Simulation summary

crystal & symmetry & case & theory & result \\
\hline
MoWC2 (molybdenum tungsten carbide) & P-1 & - & r2SCAN-L & density of states within about 0.4 eV of the Fermi level 0.479 states/eV per atom; energy of mixing from WC and MoC in the Cmcm structure -5.629 meV/atom \\
Hg2Zn3Se4Te & R3m & biaxially strained by +1% in the (0001) plane & BEEF-vdW & lowest optical phonon at the zone centre (negative if imaginary) 16.44 cm⁻¹ \\
SrSbPO6 & P312 & - & LAK & formation energy -2.33 eV per atom \\
V3PtS3Se5 & P3m1 & at the lattice parameters of Sn3PtS3Se5 & PBEsol+DMFT & largest lasting moment of a d shell in the paramagnet 1.481 μB; largest instantaneous moment of a d shell 2.149 μB; mass enhancement of the quasiparticles 2.510 \\
NiRhCo8 & P4/m & - & DFT-PBEsol & energy of mixing from RhCo4 and NiCo4 in the I4/m structure 3.951 meV/atom; Poisson's ratio (Hill average) 0.297; longitudinal speed of sound in a polycrystal 6.262 km/s; transverse speed of sound in a polycrystal 3.364 km/s; elastic Debye temperature 505.6 K \\
Co-Ru-Ag compound CoRuAg & I4mm & - & DFT-PBEsol & net magnetic moment 0.06 μB per atom \\
ZrSe2Br2 & C2/m & - & BEEF-vdW & calculated smallest direct gap 1.327 eV \\
Cr-Cu compound CrCu5 & Cmmm & - & hybrid DFT (HSE06) & net magnetic moment 0.00 μB per atom \\